## GaAs, complex formed by a hydrogen interstitial and an oxygen substitutional on arsenic, charge 0, atom: As with 4 Ga at 2.43 to 2.44 Å, 3.3 Å from the defect
PBEsol ΔSCF on r²SCAN geometries results
remark: such values missed their lab check; one k-point can split like atoms by about 0.3 eV
As 3d core-level binding energy shift from the defect-free crystal: -0.11 eV

## baddeleyite (ZrO<sub>2</sub>), arsenic substitutional on oxygen, charge -1, on the O site with 3 Zr at 2.05 to 2.16 Å, atom: As with 5 Zr at 2.46 to 3.08 Å and 8 O at 2.75 to 3.11 Å, part of the defect
r²SCAN ΔSCF results
remark: such values missed their lab check
As 3d binding energy minus that of arsenic substituting for zirconium in charge state +1: -6.31 eV
As 3d BE shift due to initial-state effects, relative to the As-on-Zr defect at q = +1: -6.04 eV
final-state screening term in ΔE<sub>B</sub>(As 3d) relative to As_Zr(q = +1): -0.27 eV

## cation-terminated In<sub>0.5</sub>Ga<sub>0.5</sub>As(001)/Al<sub>2</sub>O<sub>3</sub> heterostructure, As atom (bonded to 2 Ga at 2.42 to 2.49 Å and 2 In at 2.64 to 2.66 Å; 4.0 Å from the defect's centre; 7.8 Å into the In0.5Ga0.5As from the interface) at an As vacancy (charge +1; 7.9 Å into the In0.5Ga0.5As from the interface) in a stack
r²SCAN ΔSCF on HSE06 geometries results
remark: atoms' shifts narrowly missed their lab check; one small model of the interface; the alloy is an ordered stand-in
defect-induced shift in the As 3d binding energy of the same atom: 0.41 eV

## Ge, complex formed by a hydrogen interstitial and a substitutional arsenic dopant, at the measured lattice, charge 0, atom: As with 4 Ge at 2.47 to 3.05 Å, part of the defect
r²SCAN ΔSCF results
remark: such values missed their lab check; one k-point can split like atoms by about 0.3 eV
As 3d binding energy minus that of arsenic substituting for germanium in charge state +1: -0.88 eV
As 3d BE shift due to initial-state effects, relative to the As-on-Ge defect at q = +1: -0.93 eV
final-state screening term in ΔE<sub>B</sub>(As 3d) relative to As_Ge(q = +1): 0.05 eV

## In<sub>0.5</sub>Ga<sub>0.5</sub>P coherently grown on (001)-oriented GaAs, As atom (bonded to 4 Ga at 2.45 to 2.46 Å; 7.7 Å into the GaAs from the interface) in a stack
PBEsol ΔSCF on HSE06 geometries results
remark: atoms' shifts narrowly missed their lab check; one small model of the interface; the alloy is an ordered stand-in
As 3d core-level shift with respect to the mean binding energy in the GaAs interior: 0.00 eV
As 3d XPS shift (initial-state part, referenced to the average peak position inside the GaAs): 0.00 eV
final-state contribution to the As 3d core-level shift relative to the mean line inside the GaAs: 0.00 eV

## cubic diamond (C), complex formed by a substitutional oxygen dopant and a substitutional arsenic dopant, charge +1, atom: As with 1 O at 1.77 Å and 4 C at 1.78 to 2.20 Å, part of the defect
r²SCAN ΔSCF results
remark: such values missed their lab check
As 3d binding energy minus that of arsenic substituting for carbon in charge state +1: -0.18 eV
As 3d BE shift due to initial-state effects, relative to the As-on-C defect at q = +1: 0.17 eV
final-state screening term in ΔE<sub>B</sub>(As 3d) relative to As_C(q = +1): -0.35 eV

## Si, complex formed by a substitutional indium dopant and a substitutional arsenic dopant, charge 0, atom: As with 3 Si at 2.39 Å and 1 In at 2.62 Å, part of the defect
HSE06 ΔSCF on r²SCAN geometries results
remark: such values missed their lab check; one k-point can split like atoms by about 0.3 eV
As 3d binding energy minus that of arsenic substituting for silicon in charge state +1: -0.79 eV

## HfO<sub>2</sub>-on-GaAs heterostructure with (110) substrate orientation, As atom (bonded to 3 Ga at 2.45 to 2.51 Å; 0.6 Å into the GaAs from the interface) in a stack
r²SCAN ΔSCF on HSE06 geometries results
remark: atoms' shifts narrowly missed their lab check; one small model of the interface
As 3d core-level shift with respect to the mean binding energy in the GaAs interior: -0.22 eV

## sapphire (Al<sub>2</sub>O<sub>3</sub>), arsenic substitutional on oxygen, charge +1, atom: As with 1 O at 1.98 Å and 3 Al at 2.21 to 2.27 Å, part of the defect
HSE06 ΔSCF on r²SCAN geometries results
remark: such values missed their lab check
As 3d binding energy minus that of arsenic substituting for aluminum in charge state +2: -5.22 eV

## ZnO, arsenic substitutional on zinc, charge +1, atom: As with 3 O at 1.84 Å, part of the defect
HSE06 ΔSCF on r²SCAN geometries results
remark: such values missed their lab check
As 3d binding energy minus that of arsenic substituting for zinc in charge state +3: -2.12 eV

## zinc-blende AlAs in F-43m, interstitial H, charge +1, atom: As with 1 H at 1.54 Å and 3 Al at 2.48 Å, 1.5 Å from the defect
PBEsol ΔSCF on r²SCAN geometries results
remark: such values missed their lab check
As 3d core-level binding energy shift from the defect-free crystal: 1.07 eV

## Al2O3 on Ga-terminated GaAs(001), As atom (bonded to 4 Ga at 2.46 to 2.54 Å; 1.7 Å into the GaAs from the interface) in a stack
HSE06 ΔSCF results
remark: atoms' shifts narrowly missed their lab check; one small model of the interface
As 3d core-level shift with respect to the mean binding energy in the GaAs interior: 0.07 eV

## rutile GeO<sub>2</sub> in #136, complex formed by an oxygen vacancy and an arsenic substitutional on germanium, charge +1, atom: As with 5 O at 1.90 to 2.03 Å, part of the defect
r²SCAN ΔSCF results
remark: such values missed their lab check
As 3d binding energy minus that of arsenic substituting for germanium in charge state +1: -1.46 eV
As 3d BE shift due to initial-state effects, relative to the As-on-Ge defect at q = +1: -1.61 eV
final-state screening term in ΔE<sub>B</sub>(As 3d) relative to As_Ge(q = +1): 0.15 eV

## GaN, complex formed by an arsenic substitutional on nitrogen and an arsenic substitutional on nitrogen, charge 0, atom: As with 4 Ga at 2.24 to 2.27 Å, part of the defect
PBEsol ΔSCF on r²SCAN geometries results
remark: such values missed their lab check
As 3d binding energy minus that of arsenic substituting for gallium in charge state +2: -4.72 eV

## cubic BAs in F-43m, vacancy of B, charge -3, atom: As with 3 B at 2.07 to 2.08 Å, 2.0 Å from the defect
PBEsol ΔSCF on r²SCAN geometries results
remark: such values missed their lab check
As 3d core-level binding energy shift from the defect-free crystal: -2.42 eV

## Al<sub>0.25</sub>Ga<sub>0.75</sub>As coherently grown on (001)-oriented GaAs, mean line of the regular As atoms inside the Al0.25Ga0.75As in a stack
HSE06 ΔSCF results
remark: one small model of the interface; the alloy is an ordered stand-in; includes this model's interface dipole
As 3d core-level shift with respect to the mean binding energy in the GaAs interior: -0.03 eV

## CuAu-I ordered InGaAs2 in P-4m2, vacancy of In next to interstitial H, In and Ga in alternate (001) planes (the real alloy is mostly random), charge -2, atom: As with 2 Ga at 2.44 to 2.45 Å and 1 In at 2.61 Å, 2.3 Å from the defect
r²SCAN ΔSCF results
remark: such values missed their lab check; one k-point can split like atoms by about 0.3 eV
As 3d core-level binding energy shift from the defect-free crystal: -0.92 eV
initial-state term of ΔE<sub>B</sub>(As 3d) (defective minus perfect crystal): -0.91 eV
ΔE<sub>B</sub>(As 3d) due to final-state effects (vs. the pristine host): -0.01 eV

## In<sub>0.5</sub>Al<sub>0.5</sub>As coherently grown on (001)-oriented In<sub>0.5</sub>Ga<sub>0.5</sub>As, As atom (bonded to 2 Al at 2.48 Å and 2 In at 2.62 Å; 2.2 Å into the In0.5Al0.5As from the interface) in a stack
r²SCAN ΔSCF on HSE06 geometries results
remark: atoms' shifts narrowly missed their lab check; one small model of the interface; the alloy is an ordered stand-in; includes this model's interface dipole
As 3d core-level shift with respect to the mean binding energy in the In<sub>0.5</sub>Ga<sub>0.5</sub>As interior: -0.05 eV

## AlN, arsenic substitutional on nitrogen, charge 0, atom: As with 4 Al at 2.23 to 2.27 Å, part of the defect
HSE06 ΔSCF on r²SCAN geometries results
remark: such values missed their lab check
As 3d binding energy minus that of arsenic substituting for aluminum in charge state +2: -6.33 eV